Calculated properties

r²SCAN on HSE06 geometries gives the H$_\text{i}$-C$_\text{Si}$ complex in Si-I (charge 0, spin 1/2, about C3v symmetry, nucleus: Si with 4 Si at 2.35 to 2.36 Å, 5.68 Å from the atom with the most spin, mean of 3 alike) a local spin population from Voronoi analysis of 0.022 electrons.